compound	functional	remark	electronic dielectric constant	static dielectric constant
amorphous Si50K25P25 oxide	r2SCAN+rVV10	a learned potential made the glass	2.18	5.35